DFT results

When TaNb3Co4P4 [Pm] is calculated with SOGGA11, the volume is 13.1 Å³ per atom.

When Mg substituting for Li in LiTiIrSi [F-43m] (1 in 16) is calculated with HISS, the computed widest gap near the Fermi level is 2.136 eV and the computed gap between filled and empty levels is 0.000 eV.

We ran rVV10 on Se substituting for Br in ZrIBr2 [Cmcm] (1 in 16) and found that its substitution energy is 0.43 eV.

When As substituting for Ge in SrCo3Ge2 [P6/mmm] (1 in 12) is calculated with r²SCAN-L, the density of states within about 0.4 eV of the Fermi level is 0.796 states/eV per atom.

We ran AM05+U on Mg4Zn3NiO8 [P3m1] (remark: doubtful: it includes the strain energy of another functional's geometry) and found that its energy of mixing from MgZnO2 and MgNiO2 in the P3m1 structure is -6.920 meV/atom.

When antimony at the tin position (site 3 of 3) in ScMn6Sn6 [P6/mmm] (site fraction 1/18) is calculated with DFT-PBEsol (remark: doubtful: the average over energy may be far from the value at the Fermi level itself, and can even change the other way), the density of states within about 0.4 eV of the Fermi level is 0.550 states/eV per atom and the spin polarisation near the Fermi level is -8.53 %.

When Zr2Sn [P63/mmc] is calculated with DFT (r2SCAN) (remark: doubtful), the density of states within about 0.2 eV of the Fermi level is 0.296 states/eV per atom.

We ran r²SCAN+D3(BJ) on the (110) face of La2AgP2O [C2/m] (12.1 Å thick film) and found that its electron affinity is 2.27 eV.